DFT results

We ran r²SCAN on the hydrogen-nitrogen pair (H$_{\mathrm{i}}$–N$_{\mathrm{O}}$) in monoclinic HfO$_2$ (remark: the host may rearrange around N_O–H_i(+5); N_O–H_i(+5) may not be converged) and found that its binding energy (positive if they attract) (N_O(+4) + H_i(+1) → N_O–H_i(+5)) is -0.55 eV. When the oxygen-arsenic pair (O$_{\mathrm{i}}$–As$_{\mathrm{Si}}$) in quartz (SiO$_2$) in P3$_2$21, trigonal is calculated with r²SCAN (remark: the host may rearrange around As_Si–O_i(-3); As_Si–O_i(-3) may not be converged), the binding energy (positive if they attract) (As_Si(-1) + O_i(-2) → As_Si–O_i(-3)) is -0.91 eV. When the nitrogen-hafnium pair (N$_{\mathrm{O}}$–Hf$_{\mathrm{Zr}}$) in baddeleyite (ZrO$_2$) is calculated with r²SCAN, the binding energy (positive if they attract) (Hf_Zr(0) + N_O(+4) → Hf_Zr–N_O(+4)) is 0.01 eV, the binding energy (positive if they attract) (Hf_Zr(0) + N_O(+2) → Hf_Zr–N_O(+2)) is 0.05 eV and the binding energy (positive if they attract) (Hf_Zr(0) + N_O(-1) → Hf_Zr–N_O(-1)) is 0.00 eV. We ran HSE on O on N's site next to interstitial H in wurtzite GaN in P63mc and found that its binding energy (positive if they attract) (O_N(+1) + H_i(+1) → O_N–H_i(+2)) is -0.52 eV and its binding energy (positive if they attract) (O_N(+1) + H_i(-1) → O_N–H_i(0)) is 0.96 eV. When the germanium-aluminum pair (Ge$_{\mathrm{Si}}$–Al$_{\mathrm{Si}}$) in 4H-SiC is calculated with r²SCAN, the binding energy (positive if they attract) (Al_Si(-1) + Ge_Si(0) → Al_Si–Ge_Si(-1)) is -0.05 eV. We ran PBE0 on the lanthanum-hafnium pair (La$_{\mathrm{Al}}$–Hf$_{\mathrm{Al}}$) in α-Al$_2$O$_3$ in R$\bar{3}$c, rhombohedral and found that its binding energy (positive if they attract) (Hf_Al(+1) + La_Al(+1) → Hf_Al–La_Al(+2)) is 0.09 eV, its binding energy (positive if they attract) (Hf_Al(+1) + La_Al(0) → Hf_Al–La_Al(+1)) is 0.41 eV, its binding energy (positive if they attract) (Hf_Al(0) + La_Al(0) → Hf_Al–La_Al(0)) is 0.55 eV and its binding energy (positive if they attract) (Hf_Al(-1) + La_Al(0) → Hf_Al–La_Al(-1)) is 0.61 eV.